crystal & space group & system & functional & remark & result \\
\hline
CdRuP$_{2}$ & R3m, #160 & - & r²SCAN & - & mean Fermi velocity 3.744 10⁵ m/s \\
MnNiO$_{2}$ & P4/mmm, #123 & - & GGA-PBEsol & - & mean Fermi velocity 3.405 10⁵ m/s; largest spin moment on one atom 3.611 μB \\
HfMoN$_{2}$ & P-3m1, #164 & - & r²SCAN & - & mean Fermi velocity 3.946 10⁵ m/s \\
La$_{3}$Sc & Imm2, #44 & under uniaxial strain of +1.2% in the [010] direction & r²SCAN & - & mean Fermi velocity 1.888 10⁵ m/s; energy relative to the unstrained cell 0.558 meV/atom; uniaxial stress, positive in tension 0.530 GPa \\
TiCoAgAl & P4mm, #99 & - & WC & doubtful & mean Fermi velocity 2.472 10⁵ m/s \\
3C-Ag & - & - & r²SCAN & - & mean Fermi velocity 14.63 10⁵ m/s \\
bcc Al & - & - & revPBE+D3(BJ) & doubtful & mean Fermi velocity 16.13 10⁵ m/s \\
cubic ReO$_{3}$ & Pm-3m, #221 & biaxial ε$_{∥}$ = +0.5%, (110) plane & TPSS & - & mean Fermi velocity 8.435 10⁵ m/s; energy relative to the unstrained cell 0.800 meV/atom; mean in-plane stress, positive in tension 2.182 GPa \\
hcp Ni & - & P = 4.5 GPa & GGA-PBEsol & doubtful & mean Fermi velocity 1.999 10⁵ m/s \\
In$_{2}$PSb & R-3m, #166 & - & LDA & doubtful & mean Fermi velocity 10.48 10⁵ m/s \\
CsCl-type LiAg & - & - & PBEsol+U & doubtful & mean Fermi velocity 9.902 10⁵ m/s \\
InSn & P6$_{3}$/mmc, #194 & biaxial ε$_{∥}$ = +1%, (11-20) plane & r²SCAN & doubtful & mean Fermi velocity 11.15 10⁵ m/s \\
WC-type VN & P-6m2, #187 & - & GGA-PBE & - & mean Fermi velocity 2.518 10⁵ m/s \\
L1₂-ordered Pt$_{3}$Ag & - & biaxial ε$_{∥}$ = +1.5%, (110) plane & WC & doubtful & mean Fermi velocity 3.952 10⁵ m/s \\
simple cubic Sb & - & - & LDA & - & mean Fermi velocity 15.87 10⁵ m/s \\
Pd2AgCu & Fm-3m & - & GGA-PBEsol & - & mean Fermi velocity 3.137 10⁵ m/s \\
GaAlNSb & P3m1 & - & r²SCAN & doubtful & mean Fermi velocity 4.537 10⁵ m/s \\
CdFeOS & R3m, #160 & - & GGA-PBE & - & mean Fermi velocity 1.840 10⁵ m/s; spin polarisation near the Fermi level -55.96 %; largest spin moment on one atom 3.289 μB \\
Cu3Au-type PdCu$_{3}$ & - & same cell size and shape as AuCu$_{3}$ & MS2 & doubtful & mean Fermi velocity 6.032 10⁵ m/s \\
Ac$_{2}$ZnHg & Fm-3m, #225 & - & LDA & doubtful & mean Fermi velocity 4.449 10⁵ m/s \\
nickeline (NiAs) & P63/mmc & started as P63/mmc & r²SCAN & doubtful & mean Fermi velocity 5.958 10⁵ m/s \\
PtSe & P63/mmc & - & LDA & doubtful & mean Fermi velocity 5.664 10⁵ m/s \\
B1 CdSe & - & - & GGA-PBE & - & mean Fermi velocity 4.123 10⁵ m/s \\
FeIr$_{3}$ & Pm-3m, #221 & - & optB88-vdW & not the ground state; doubtful & mean Fermi velocity 2.889 10⁵ m/s \\
Mg$_{2}$PdZn & P4/mmm, #123 & uniaxial ε_[110] = -3%, ε$_{⊥}$ = 0 & LDA & doubtful & mean Fermi velocity 9.498 10⁵ m/s; energy relative to the unstrained cell 8.242 meV/atom \\
CoCuAl & I4mm, #107 & - & LDA & - & mean Fermi velocity 3.961 10⁵ m/s \\
AgCuAl$_{2}$ & P4mm, #99 & - & LDA & doubtful & mean Fermi velocity 8.903 10⁵ m/s \\
Fe$_{2}$OS & P-6m2, #187 & P = 10 GPa & AM05 & doubtful & mean Fermi velocity 2.053 10⁵ m/s \\
EuSrSeTe & R3m, #160 & under uniaxial strain of -4.5% in the [0001] direction & SCAN & - & mean Fermi velocity 1.350 10⁵ m/s; largest spin moment on one atom 6.654 μB \\
Sn2NS & P4/mmm & - & LDA & doubtful & mean Fermi velocity 4.785 10⁵ m/s \\
LiErSe$_{2}$ & R-3m, #166 & +2.4% equibiaxial strain in (0001), other strain components zero & GGA-PBE & - & mean Fermi velocity 0.883 10⁵ m/s; largest spin moment on one atom 2.704 μB; energy relative to the unstrained cell 7.677 meV/atom; mean in-plane stress, positive in tension 2.257 GPa \\
BeMg & P-6m2, #187 & P = 8 GPa & PBE+D3(BJ) & doubtful & mean Fermi velocity 8.724 10⁵ m/s \\